Task: estimate the PBEsol + non-self-consistent spin-orbit coupling on rescaled r2SCAN geometries result for an unsupported Ø 1.15 nm nanowire with [100] axial orientation, made of OsSi (Pm3̄m, no. 221) (longitudinal transport at 300 K, one 24-atom Os₁₂Si₁₂ unit per period) (remark: not checked against measurements; run without spin, though it may be magnetic).
Answer: ballistic conductance for a Fermi level shift of -0.2 eV 8.79 G₀, ballistic conductance for a Fermi level shift of -0.1 eV 9.61 G₀, ballistic conductance for a Fermi level shift of +0.1 eV 10.4 G₀ and ballistic conductance for a Fermi level shift of +0.2 eV 9.86 G₀

Q: What does PBEsol on rescaled r2SCAN geometries give for an unsupported Ø 1 nm nanowire with [0001] axial orientation, made of TaSi₂ (P6₂22, no. 180) (longitudinal transport at 300 K, one 36-atom Ta₁₂Si₂₄ unit per period) (remark: not checked against measurements; partly reconstructed from the ideal cut)?
A: The ballistic conductance for a Fermi level shift of -0.2 eV is 2.39 G₀, the ballistic conductance for a Fermi level shift of -0.1 eV is 2.20 G₀, the ballistic conductance for a Fermi level shift of +0.1 eV is 2.14 G₀ and the ballistic conductance for a Fermi level shift of +0.2 eV is 3.01 G₀.

Task: estimate the PBEsol on rescaled r2SCAN geometries result for an unsupported Ø 0.84 nm nanowire with [001] axial orientation, made of ZrSi₂ (Cmcm, no. 63) (longitudinal transport at 300 K, one 12-atom Zr₄Si₈ unit per period) (remark: not checked against measurements).
Answer: ballistic conductance for a Fermi level shift of -0.2 eV 2.48 G₀, ballistic conductance for a Fermi level shift of -0.1 eV 2.64 G₀, ballistic conductance for a Fermi level shift of +0.1 eV 3.04 G₀ and ballistic conductance for a Fermi level shift of +0.2 eV 2.87 G₀

Q: What does PBEsol + non-self-consistent spin-orbit coupling on rescaled r2SCAN geometries give for an unsupported Ø 0.44 nm nanowire with [0001] axial orientation, made of Pt₂Al₃ (P3̄m1, no. 164) (longitudinal transport at 300 K, one 5-atom Al₃Pt₂ unit per period) (remark: not checked against measurements)?
A: The ballistic conductance for a Fermi level shift of -0.2 eV is 1.69 G₀, the ballistic conductance for a Fermi level shift of -0.1 eV is 1.04 G₀, the ballistic conductance for a Fermi level shift of +0.1 eV is 1.01 G₀ and the ballistic conductance for a Fermi level shift of +0.2 eV is 1.21 G₀.

Q: What does DFT (r2SCAN) give for an unsupported Ø 1.35 nm nanowire with [110] axial orientation, made of CoSi (P2₁3, no. 198) (longitudinal transport at 300 K, one 84-atom Co₄₂Si₄₂ unit per period) (remark: not checked against measurements; magnetic here, unlike the bulk, perhaps spuriously; very sensitive to the Fermi level)?
A: The ballistic conductance for a Fermi level shift of -0.2 eV is 2.12 G₀, the ballistic conductance for a Fermi level shift of -0.1 eV is 1.62 G₀, the ballistic conductance for a Fermi level shift of +0.1 eV is 1.81 G₀ and the ballistic conductance for a Fermi level shift of +0.2 eV is 2.58 G₀.

Q: What does DFT (r2SCAN) give for an unsupported Ø 0.74 nm nanowire with [001] axial orientation, made of Cu₃Al (Pmmn, no. 59) (with a the shorter of a and b, 16 atoms per period, composition Al₄Cu₁₂, 300 K, current flowing along the wire) (remark: not checked against measurements)?
A: The ballistic conductance for a Fermi level shift of -0.2 eV is 4.32 G₀, the ballistic conductance for a Fermi level shift of -0.1 eV is 4.91 G₀, the ballistic conductance for a Fermi level shift of +0.1 eV is 5.80 G₀ and the ballistic conductance for a Fermi level shift of +0.2 eV is 6.27 G₀.

Task: estimate the DFT (r2SCAN) result for a free-standing 0.77 nm diameter [111] nanowire of Nb3Al (Pm-3n) (24 atoms per repeat, as Al6Nb18, 300 K, current along the wire) (remark: not checked against measurements; magnetic here, unlike the bulk, perhaps spuriously; functionals differ widely on its moments).
Answer: Sharvin conductance 2.55 G₀, ballistic Landauer conductance per cross-sectional area G/A 0.421 ×10¹⁵ S/m², ratio of ballistic conductance per cross-sectional area to that of the bulk 0.411, σ/σ_bulk in the constant relaxation time approximation with τ = τ_bulk 0.528 and relative contribution of the majority spin channel to the total ballistic conductance 20 %

Task: estimate the RPBE on rescaled r2SCAN geometries result for an unsupported Ø 1.49 nm nanowire with [101̄0] axial orientation, made of WC (P6̄m2, no. 187) (longitudinal transport at 300 K, one 84-atom W₄₂C₄₂ unit per period) (remark: not checked against measurements; functionals differ widely on its moments; the k-mesh may miscount a channel).
Answer: ballistic conductance for a Fermi level shift of -0.2 eV 3.13 G₀, ballistic conductance for a Fermi level shift of -0.1 eV 3.69 G₀, ballistic conductance for a Fermi level shift of +0.1 eV 4.91 G₀ and ballistic conductance for a Fermi level shift of +0.2 eV 5.00 G₀

Q: What does PBEsol + non-self-consistent spin-orbit coupling on rescaled r2SCAN geometries give for an unsupported Ø 0.83 nm nanowire with [100] axial orientation, made of AuAl₂ (Fm3̄m, no. 225) (longitudinal transport at 300 K, one 18-atom Al₁₂Au₆ unit per period) (remark: not checked against measurements)?
A: The ballistic conductance for a Fermi level shift of -0.2 eV is 3.18 G₀, the ballistic conductance for a Fermi level shift of -0.1 eV is 3.81 G₀, the ballistic conductance for a Fermi level shift of +0.1 eV is 4.20 G₀ and the ballistic conductance for a Fermi level shift of +0.2 eV is 4.19 G₀.

Q: What does RPBE on rescaled r2SCAN geometries give for an unsupported Ø 1.57 nm nanowire with [100] axial orientation, made of TiSi₂ (Fddd, no. 70) (axes chosen so that a < b < c, 66-atom Ti₂₂Si₄₄ repeat unit, axial transport at 300 K) (remark: not checked against measurements; partly reconstructed from the ideal cut)?
A: The Sharvin conductance is 10.6 G₀, the ballistic Landauer conductance per cross-sectional area G/A is 0.417 ×10¹⁵ S/m², the ratio of ballistic conductance per cross-sectional area to that of the bulk is 0.631 and the σ/σ_bulk in the constant relaxation time approximation with τ = τ_bulk is 0.298.

Q: What does r2SCAN on rescaled PBEsol geometries give for an unsupported Ø 0.87 nm nanowire with [110] axial orientation, made of Ni (Fm3̄m, no. 225) (longitudinal transport at 300 K, 14 atoms per period) (remark: not checked against measurements)?
A: The ballistic conductance for a Fermi level shift of -0.2 eV is 11.6 G₀, the ballistic conductance for a Fermi level shift of -0.1 eV is 11.2 G₀, the ballistic conductance for a Fermi level shift of +0.1 eV is 12.8 G₀ and the ballistic conductance for a Fermi level shift of +0.2 eV is 13.0 G₀.

Task: estimate the RPBE on rescaled r2SCAN geometries result for an unsupported Ø 0.45 nm nanowire with [110] axial orientation, made of ScAl (Pm3̄m, no. 221) (longitudinal transport at 300 K, one 4-atom Al₂Sc₂ unit per period) (remark: not checked against measurements; functionals differ widely on its moments).
Answer: ballistic conductance for a Fermi level shift of -0.2 eV 2.56 G₀, ballistic conductance for a Fermi level shift of -0.1 eV 0.362 G₀, ballistic conductance for a Fermi level shift of +0.1 eV 0.461 G₀ and ballistic conductance for a Fermi level shift of +0.2 eV 1.86 G₀

Q: What does DFT (r2SCAN) give for an unsupported Ø 0.62 nm nanowire with [110] axial orientation, made of Al₂Sc (Fd3̄m, no. 227) (longitudinal transport at 300 K, one 9-atom Al₆Sc₃ unit per period) (remark: not checked against measurements; magnetic here, unlike the bulk, perhaps spuriously; functionals differ widely on its moments)?
A: The ballistic conductance for a Fermi level shift of -0.2 eV is 1.56 G₀, the ballistic conductance for a Fermi level shift of -0.1 eV is 1.33 G₀, the ballistic conductance for a Fermi level shift of +0.1 eV is 0.874 G₀ and the ballistic conductance for a Fermi level shift of +0.2 eV is 1.38 G₀.